Calculated properties

Hf(NMe2)4 adsorbed on fluorinated anatase TiO2(101), with 5.2 terminal F and 5.2 bridging F per nm², coverage 0.86 per nm², reacted: its Hf on 2 F, rearranged, and in the adsorbate 1 N-N bond formed; r²SCAN+rVV10 (remark: not checked against measurements; electrons probably enter the slab's conduction band, so it's sensitive to the cell and method; other products may be lower); E_ads for reactive adsorption from the gas phase (negative if exothermic): -2.56 eV
β-phase Si3N4 (0001) surface with areal densities of 6.0 NH2/nm² and 6.0 NH/nm², band of the wag of BH2 bonded to B and N (mixed with the twist of BH2 bonded to B and N; the higher in wavenumber of 2 such; one mode per cell) at the reacting site after the step N-H* + B2H6 → N-B2H5* + H2, 1.5 nm² cell; rev-vdW-DF2 (remark: not checked against measurements; the product may have lower forms); surface-normal component of the infrared intensity per cell: 30 km/mol
O vacancy capturing one H in amorphous Ga-Sn-O (Ga:Sn = 1:1), mean over sites; DD-PBE0 (remark: a learned potential made the glass; not checked against measurements; some of its traps are shallow in r2SCAN, and may ionise in a larger cell; at some sites another trap is over 1 eV lower); E_CBM - E(+/-): -0.13 eV; E_CBM − ε(+1/-1), with any energy-lowering hop made in each charge state: -0.31 eV
hexagonal La2O3 (space group P-3m1), Al on La's site next to Ge on La's site, charge 0, spin 1/2, about C1 symmetry, nucleus: Al with 4 O at 1.77 to 1.86 Å, part of the defect, 3.21 Å from the atom with the most spin; PBEsol on HSE06 geometries (remark: this charge is never the stable one; the isotropic part lacks core polarization); isotropic hyperfine parameter a for ²⁷Al: 9.55 MHz; ²⁷Al anisotropic hyperfine constant b (A∥ = a + 2b): 1.52 MHz
the aqueous cleavage of the Si-O bond of Si(OH)2F-OSi(OH)3 (a cluster model of SiO2) by HF, 2 further explicit waters, etchant at 1 mol/L, associative path; r²SCAN-D4/SMD//B3LYP-D4 (remark: this method missed its lab check); ΔGRC relative to isolated reactants (T = 25 °C): 2.0 kJ/mol; ΔG_TS1 referenced to the separate reactants (Si–F bond making and H transfer, T = 25 °C): 32.3 kJ/mol; ΔG of the first intermediate (adduct) vs. separated reactants at 25 °C: 19.2 kJ/mol; Gibbs free energy of the second transition state (H transfer) relative to the separated reactants at 25 °C: 28.7 kJ/mol; G(INT2, adduct) − G(separated reactants) at 25 °C: 27.5 kJ/mol; relative Gibbs energy of TS3 (Si-O scission, 25 °C, separated reactants = 0): 32.9 kJ/mol
HfO2 (orthorhombic, Pca21, polar) with 3.12% of the anions replaced by N and 3.12% by H, stress-free, Hf32O60N2H2 cell; r²SCAN+rVV10; average Bader charge of Hf: 2.71 e; average Bader charge of O: -1.37 e; average Bader charge of N: -1.70 e; average Bader charge of H: -0.66 e
one F atom interacting with a free-standing 1H-MoS2 monolayer containing one V_S on its top face, where it lands from above; r²SCAN+rVV10; largest harmonic wavenumber from the guest-only partial Hessian (sheet frozen): 386 cm^-1; 2nd highest guest harmonic frequency in the rigid-sheet approximation: 330 cm^-1; harmonic wavenumber ν̃ of the 3rd highest guest mode (rigid sheet): 224 cm^-1
ZrHfO4 (space group Pc), complex formed by a Sc-for-Hf substitution and a W-for-Hf substitution, an ordered alloy, in its lowest form at each charge; DFT-HSE06 (remark: not checked against measurements); relaxation volume ΔV_rel of the 0 charge state: -4.0 Å³
amorphous In-Ga mixed oxide with a molar In-to-Ga ratio of 2:1, In atom (bonded to 5 O; 2.32 Å from the defect) at an O vacancy with one H 4.3 Å away (charge -1; as H on metal; the missing O was bonded to 2 In and 1 Ga; the metals nearest to the vacant site are In at 1.8 Å, In at 2.0 Å, In at 2.2 Å, In at 2.3 Å and In at 3.8 Å); DFT-r2SCAN (remark: not checked against measurements; a learned potential made the glass; it may ionize in a larger cell; metals trap two of the electrons, and in HSE06 such forms are almost never as stable as charge +1; without the cell's charged background, about 0.2 eV higher per unit of positive charge; with the core hole its sign may differ); initial-state chemical shift of the In 1s binding energy from its mean in the defect-free film: 0.05 eV; In 1s binding energy shift without final-state effects, relative to the same atom in the absence of the defect: 0.14 eV
nitrogen interfacial diffusion at the coincidence-lattice interface of Mo(110) against Ta-terminated WC-type TaN(0001), matched at 15:14 surface cells, rotated by 0.4°, TaN strained by 1.4% and -0.7%; DFT-PBEsol (remark: the same calculation in r2SCAN missed its lab check; an idealized interface); activation energy for diffusion along [-111] (including any defect formation energy): 2.47 eV; activation energy for diffusion along [1-12] (including any defect formation energy): 2.47 eV; activation energy difference relative to bulk diffusion, along the easiest direction: 1.67 eV; activation enthalpy of s·δ·Dgb relative to volume diffusion, lowest-energy direction: -0.61 eV
clean InN(10-10), neutral Ge atom on In's site, 1.61 nm² cell; HSE06-D3(BJ)//r²SCAN+rVV10 (remark: r2SCAN+rVV10 missed its lab check; its electronic state is in doubt); ΔE_seg from layer 6 to the surface layer, negative when the atom prefers the surface layer: -0.01 eV; segregation energy, 6th atomic layer → 2nd atomic layer (negative = favourable): -0.75 eV; E(layer 3) − E(layer 6): 0.06 eV; energy of the atom in the fourth layer relative to the sixth layer: -0.16 eV
thermal ALD of RuAl on Al/Ru-terminated RuAl(110) from Ru(Me-amd)2(CO)2, then Al(CH3CH(CH2)CH3)3, doses: 10 Pa for 2 s then 100 Pa for 10 s, with 5 s purges, Me-amd: N,N'-dimethylacetamidinate; a mean-field microkinetic model on r²SCAN+rVV10//rev-vdW-DF2 (worse than guessing on published processes) (remark: this model missed its lab check; the precursor already loosens a ligand as it lands; the model has no sink for the precursor's carbon, so any that stays limits growth; the slab's lower magnetic state isn't used; no growth of RuAl, with solid Al2O3 favoured; that may be false, as this functional puts deposition too far uphill); net Al loading per cycle at T = 100 °C: 0.00 atoms/nm²; net Ru loading per cycle at T = 100 °C: 0.00 atoms/nm²
VSi2 (space group P6222), S interstitial, under 1 bar each of H2S and H2, if no compound forms; DFT-r2SCAN (remark: not checked against measurements); log10 of the sulfur solubility (atoms per host atom) at 100 °C: -78.2; log10 of the sulfur solubility (atoms per host atom) at 400 °C: -44.8; log10 of the sulfur solubility (atoms per host atom) at 800 °C: -29.1
HCOOH(ads) → HCOO(ads) + H(ads) on Mo(321) at a CO precoverage of 9.0 nm⁻², 1.11 nm² cell; harmonic transition-state theory on optB88-vdW//rev-vdW-DF2 (remark: the same calculation in rev-vdW-DF2 missed its lab check on clean surfaces' barriers; the layer has a lower arrangement that the search missed; the search may have missed a lower arrangement of the layer; any barrier to entering the layer is left out); log10 γ (reaction probability per gas-phase collision with the surface, no blocking by the layer, 300 °C): -0.4
MFM capacitor at V = 0 (film: Pca21 Hf0.5Zr0.5O2 (001), both electrodes: TiN (111) with N termination), 8 cation planes thick, ordered alloy, rock-salt TiN strained to fit the film, abrupt single-domain model, polarization counted from cubic fluorite, with 1/2 O added and 1/2 H added for each outermost cation at its top interface, polarized toward the top interface; LDA on r²SCAN+rVV10 geometries (remark: not checked against measurements; an electrode reconstructed); out-of-plane electric field E_film (negative if opposed to the polarization P): 1.4 MV/cm
clean 4H-SiC(11-20) surface, C atom (bonded to 3 H and Si; one of 3 alike) of intact adsorbed SiMe3(NMe2), coverage 0.93 per nm²; r²SCAN on r²SCAN+rVV10 geometries (remark: at best metastable, as a reacted form is lower); ground-state QTAIM charge of C: -0.76 e; atoms-in-molecules (AIM) charge on C with the core vacancy present and its charge counted: -1.42 e; increase in the adsorbate's Bader electron population with the core hole (an overestimate of the charge transfer): 0.12; highest minus lowest initial-state C 1s core-level shift (CLS) among like atoms: 0.30 eV
Fe_In with added H near the a-HfO2/a-In2O3 interface, 3.0 Å into the amorphous In2O3 from interface 1; HISS (remark: one site in one model; a metastable level in HSE06; the glass itself may hold the carrier; includes a wider rearrangement of the stack; involves a charge at which the stack's own anions bond to each other; not checked against measurements); thermodynamic transition level ε(+3/+2) relative to the valence band maximum of amorphous In2O3: 2.40 eV
reaction W((CH3)3CN)2(N(CH3)2)2(g) + 3 H2(g) → W(s) + 4 HCN(g) + 8 CH4(g); optB88-vdW//rev-vdW-DF2 (remark: this method missed its lab check, putting depositions too far uphill); electronic contribution to the reaction energy: 2.71 eV; free energy change of the reaction at 200 °C, 1 bar of each gas: -3.53 eV; free energy change of the reaction at 300 °C, 1 bar of each gas: -4.75 eV; free energy change of the reaction at 400 °C, 1 bar of each gas: -5.95 eV
the reaction NiCp2* → Ni(cyclo[CCHCHCHCH])(Cp)* + H* on Ni/Si-terminated NiSi(111) precovered with 5.2 Cl per nm², 1.54 nm² cell; harmonic transition-state theory on optB88-vdW//rev-vdW-DF2 (remark: the same calculation in rev-vdW-DF2 missed its lab check on clean surfaces' barriers; the layer rearranges into a higher form than its reference, and a lower one may exist; the search may have missed a lower arrangement of the layer; any barrier to entering the layer is left out; may be too fast, as any rise to the separated fragments isn't counted); log10 γ (reaction probability per gas-phase collision with the surface, no blocking by the layer, 300 °C): -3.2
a shorted capacitor of polar (Pca21) Hf0.5Zr0.5O2 (001) between O-ended IrO2(100) electrodes, 8 cation planes thick, ordered alloy, rutile IrO2 strained to fit the film, abrupt single-domain model, polarization counted from cubic fluorite, with 1/2 O added and 1/2 H added for each outermost cation at its top interface, polarized toward the top interface, planes counted from the interface that the polarization points away from; r²SCAN+rVV10 (remark: not checked against measurements); polar cation–anion off-centring along the film normal in cation layer 2: 0.26 Å; polar cation–anion off-centring along the film normal in cation layer 3: 0.29 Å; polar cation–anion off-centring along the film normal in cation layer 4: 0.29 Å; polar cation–anion off-centring along the film normal in cation layer 5: 0.30 Å; polar cation–anion off-centring along the film normal in cation layer 6: 0.31 Å; polar cation–anion off-centring along the film normal in cation layer 7: 0.30 Å
Si–Ge bond cleavage in Si(GeH3)(OH)2-GeH3 (a cluster model of SiGe) by OH⁻ in aqueous solution, no further explicit waters, etchant at 1 mol/L, associative path; ωB97M-V/SMD//B3LYP-D4 (remark: this method missed its lab check; the change with temperature is unreliable; with so few waters the barrier may be far off; ωB97M-V's barriers for Ge and SiGe are far above those from measured etch rates); Gibbs free energy of activation ΔG‡ at 80 °C for the greatest climb from the reactants or any previously reached minimum: 55.8 kJ/mol; log10 of the per-bond transition state theory rate in s⁻¹ at 80 °C in 1 M etchant: 4.6
Al(CH2CHCH2)I2 surface species on a Ni2Al3(10-11) slab with aluminum termination; r²SCAN+rVV10//rev-vdW-DF2 (remark: the same calculation in rev-vdW-DF2 missed its lab check); adsorption energy E_ads (negative = bound): -3.37 eV; formation energy w.r.t. Al(s) + CH4(g) + HI(g) + H2(g): -1.63 eV
interstitial O at the coincidence interface of Pnma NiSi(010) with Ta-terminated WC-type TaN(0001), one solute atom per 1.42 nm², matched at 5:19 surface cells, rotated by 7.4°, TaN strained by 3.5% and -3%; DFT-PBEsol (remark: not checked against measurements; an idealized interface, with no sites tried inside the TaN); segregation energy from its most stable form, which pushes one Ni off its site into an interstice, in bulk NiSi (negative if bound) (most stable site): -3.05 eV
transition state of the gas-phase ligand exchange Ir(acac)(cod) + AlI3 → Ir(cod)I + Al(acac)I2, singlet path, step 2 of 2; acac: acetylacetonate, cod: 1,5-cyclooctadiene; ωB97X-D3(BJ); imaginary frequency magnitude: 50 cm^-1; bond length d_Ir–I of the additional bond between the two reacting species: 2.94 Å; Mayer bond order (MBO) of the additional Ir–I bond linking the reactants: 0.30; sum of Hirshfeld charges on the atoms of the first reactant: 0.05 e
SiO2/Si3N4 interface, N atom (bonded to 3 Si at 1.72 to 1.91 Å; 1.9 Å from the defect's centre; 5.0 Å into the amorphous Si3N4 from the other interface) at a Si dangling bond (backed by three N) (charge -1; 6.9 Å into the amorphous Si3N4 from the interface) in a stack; r²SCAN ΔSCF on HSE06 geometries (remark: atoms' shifts narrowly missed their lab check; one small model of the interface); N 1s BE shift vs. the same atom without the defect: -1.42 eV
amorphous SiO2 with 1.4 free OH per nm², one impact of a neutral 25 eV Kr atom, incident along the normal, on a line that passes 0.34 Å from O 0.6 Å below the top and 1.46 Å from Si 1.2 Å below the top, slab at 0 K, at the moment of the greatest force on the projectile; r²SCAN molecular dynamics (remark: one trajectory, not a mean; a learned potential made the glass); net force on the projectile: 16.3 eV/Å; projectile–nearest O distance: 1.90 Å; depth z of the projectile (z = 0 at the topmost host atom, z > 0 below): -0.85 Å
aqueous cleavage of the Si-O bond of Si(OH)3-OC2H5 (a cluster model of deposited SiO2) by HF with H3O⁺, 3 further explicit waters, etchant at 1 mol/L, its parts already together, associative path; LC-ωPBE-D3(BJ)/SMD//B3LYP-D4 (remark: this method missed its lab check; the change with temperature is unreliable); log10 of the per-bond transition state theory rate in s⁻¹ at 80 °C with 1 M preformed etchant complex: 1.6
clean GaN(10-10), surface N atom (bonded to 3 Ga, and to Si of the adsorbate; level with the adsorbate-free surface's top heavy atom; one of 2 alike) beside reacted trisilylamine (split into H7NSi3 (on N) and 2 × H (on Ga)), coverage 1.01 per nm²; PBEsol ΔSCF on r²SCAN+rVV10 geometries (remark: its lab check passed, but had no case like this; other products may be lower); N 1s binding energy (referenced to the vacuum level of the adsorbate-free surface, calibrated to one measured line): 402.67 eV; N 1s BE shift from the substrate signal: 0.59 eV
SiHI2 adsorbed on Si-terminated PtSi(011) (axes b < a < c) precovered with 3.8 CH3 per nm², 1.58 nm² cell; r²SCAN+rVV10//rev-vdW-DF2 (remark: the same calculation in rev-vdW-DF2 missed its lab check on clean surfaces); formation energy referenced to gas-phase HI, SiH4 and H2: -2.87 eV; change in adsorption energy relative to the clean surface (positive = weaker binding): -0.01 eV
rock-salt MgO with 2 B for Mg and 2 N for O in 16 formula units, lowest arrangement found, stress-free, space group Cc, pseudocubic axes a ≤ b ≤ c; r²SCAN+rVV10 (remark: this method missed its lab check; the rock-salt cell is probably only metastable); soft-mode wavenumber along a: 370 cm^-1; soft-mode frequency along the b axis: 418 cm^-1; soft-mode frequency along the c axis: 187 cm^-1; soft-mode share of the a-axis lattice permittivity: 0.11; relative contribution of the soft mode to the lattice dielectric constant along b: 0.19; soft-mode fraction of the ionic dielectric constant along c: 0.20
(Na, Ta) co-substituted perovskite CaTiO3 (1 Na on Ca sites and 1 Ta on Ti sites per 8 formula units), one quasi-random cell, stress-free, space group P1, pseudocubic axes a ≤ b ≤ c, single domain at 0 K and fixed strain; r²SCAN+rVV10 with PBEsol's Born charges and ε∞ (remark: this method missed its lab check; the perovskite cell's tilts and polarity may come from its cation order; the cell is polar, so this may be a frozen ferroelectric's response; r2SCAN+rVV10 overestimates undoped CaTiO3's permittivity); εr along b between E = −1 and +1 MV/cm: 155; b-axis induced polarization at E = 1 MV/cm (stiffer bias polarity): 11.96 μC/cm²; Wst (1 MV/cm, E ∥ b, stiffer sense): 4.57 J/cm³
second transition state in the aqueous cleavage of the Si-Ge bond of SiH(OH)2-GeH3 (a cluster model of SiGe) by F⁻ with NH4⁺, 3 further explicit waters, etchant at 1 mol/L, its parts already together, associative path; at this point: Si-Ge breaks; ωB97M-V/SMD//B3LYP-D4; Si-Ge Wiberg bond order (bond to the leaving group): 0.33; IAO charge on the central Si atom: 1.60 e; q_IAO(leaving Ge): -0.30 e